According to DFT-PBEsol, tetragonal InBSb2 [P-4m2] (under uniaxial strain of +1.6% in the [001] direction) has a unit-cell edge length a of 4.031 Å, a unit cell dimension c of 6.271 Å, a volumetric mass density of 6.017 g cm⁻³, a nearest-neighbor distance averaged over all atoms of 2.466 Å, a shortest In–X distance (X in the first shell) of 2.769 Å and a maximum first-shell bond length around indium of 2.769 Å. According to vdW-DF-cx, tetragonal In2CdZnMg2 [P-4m2] has a density of states N(E) averaged over approximately EF ± 0.4 eV of 0.345 states/eV per atom. At the DFT-r2SCAN level, tetragonal Ni2AgMo [I-4m2] (at the lattice parameters of MoRuNi2) shows a nearest-neighbor distance averaged over all atoms of 2.602 Å and a mean Ag-site bond distance (CN = 12) of 2.605 Å. At the DFT-HSE06 level, orthorhombic Ge3Sn2C3 [Fmm2] shows a volume per atom of 16.3 A^3/atom. According to DFT-r2SCAN, cubic Lu2SrS4 [Fd-3m] (remark: without LO-TO splitting) has a highest phonon wavenumber at q = 0 (without LO–TO splitting) of 336 cm-1. According to DFT (LDA), half-Heusler CaLiP has a volume per atom of 21.5 A^3/atom. According to r²SCAN+SOC, orthorhombic WSnCu6Se4S4 [Imm2] (ε_biax = +2.4% in the (010) plane) has an E(ε) − E(0) of 7.335 meV per atom and an average of the two in-plane principal stresses (tension taken as positive) of 2.285 GPa. At the LMBJ level, triclinic Ga6AsP3Sb2 [P1] shows a theoretical direct band gap of 1.346 eV. At the PET-MAD-S 1.6 (machine-learned potential) level, Ca3Al2As4 [C2/c] shows a wavenumber of the lowest-lying optical phonon at the Brillouin zone centre (negative if imaginary) of 75.82 cm-1. At the DFT-PBEsol level, TiNb7 [P4/mmm] shows a wavenumber of the lowest-lying optical phonon at the Brillouin zone centre (negative if imaginary) of 104.5 cm-1. At the optB88-vdW level, tetragonal Nb3Hf [P4/mmm] shows a density of states N(E) averaged over approximately EF ± 0.2 eV of 1.710 states/eV per atom and an average Fermi velocity of 4.212 10⁵ m/s. According to DFT-r2SCAN, tetragonal HgRu3SiGe [I4/mmm] has a bulk modulus K of 204 GPa.